When Nb₃AlC₂ [P6₃/mmc] is calculated with r2SCAN, the CIELAB a* − b* is -4.1.
When Ho4GaSe3 [I4/mmm] is calculated with r2SCAN+rVV10, the CIELAB a* − b* is -3.2.
When NiCu₇ [R3̄m] is calculated with r2SCAN, the CIELAB a* − b* is -6.4.
When trigonal Cr₅S₆ is calculated with r2SCAN, the CIELAB a* − b* is -0.7.
When ThGeS [I4/mmm] is calculated with r2SCAN+rVV10, the CIELAB a* − b* is -0.8.
When monoclinic UFeGe [P21/m] is calculated with r2SCAN, the CIELAB a* − b* is -3.9.
When ZrNbN₂ [R3̄m] is calculated with r2SCAN, the CIELAB a* − b* is -4.9.
When Zr3AlN [Cmcm] is calculated with r2SCAN, the CIELAB a* − b* is -4.2.
When Sc₂Ti₂N₃ [C2/m] is calculated with r2SCAN, the CIELAB a* − b* is -9.9.
We ran r2SCAN on Mn₆Fe₇ [I4/mmm] and found that its CIELAB a* − b* is 3.1.
When Co₂Al₂Si [P3̄m1] is calculated with r2SCAN, the CIELAB a* − b* is -12.
We ran r2SCAN+rVV10 on La4IrSe3 [R-3m] and found that its CIELAB a* − b* is 4.1.
When hexagonal VSi₂ is calculated with r2SCAN, the CIELAB a* − b* is -5.3.
When Ba₄ZrNb₉O₁₈ [I4/mmm] is calculated with r2SCAN, the CIELAB a* − b* is -14.5.
We ran r2SCAN on Ni₆Zn₂C [P4/mmm] and found that its CIELAB a* − b* is -11.6.
When Ti₂ZnO [Cmcm] is calculated with r2SCAN, the CIELAB a* − b* is -0.4.
We ran r2SCAN on Ta₂Si [I4/mcm] and found that its CIELAB a* − b* is -1.3.
When Zr₃NbC₄ [Cmmm] is calculated with r2SCAN, the CIELAB a* − b* is -0.3.
When SrAg4Si2 [Cmmm] is calculated with r2SCAN, the CIELAB a* − b* is -2.2.
We ran r2SCAN on Ti3BiTe [P4/nmm] (wavelength: 633, thickness: 10) and found that its CIELAB a* − b* is -2.4.
We ran r2SCAN on Sc₆SbSe₅ [C2/m] and found that its CIELAB a* − b* is 20.
When Y₄Ge₂N [I4/mmm] is calculated with r2SCAN, the CIELAB a* − b* is -15.
When Mg₅Pd₂In₄ [Pbam] is calculated with r2SCAN, the CIELAB a* − b* is -4.0.
We ran PBEsol on ZrTa₂C₃ [P3̄m1] (wavelength: 633, thickness: 10) and found that its CIELAB a* − b* is 11.4.
We ran r2SCAN on Nb5Bi [P42/mmc] and found that its CIELAB a* − b* is -1.7.
We ran r2SCAN on LaMnSi [P4/nmm] and found that its CIELAB a* − b* is -2.7.
We ran r2SCAN on La3Ge7 [Cmmm] and found that its CIELAB a* − b* is 0.8.
We ran r2SCAN+rVV10 on CaMgBi [P4/nmm] and found that its CIELAB a* − b* is 12.7.
We ran r2SCAN on Sc₆GeSe₅ [C2/m] and found that its CIELAB a* − b* is -2.6.
We ran r2SCAN on Mg₄Zr₃ [R3̄m] and found that its CIELAB a* − b* is -0.9.
When ThSn₂ [Cmcm] is calculated with r2SCAN+rVV10, the CIELAB a* − b* is -2.0.
When NbNi4 [I4/m] is calculated with r2SCAN, the CIELAB a* − b* is 6.4.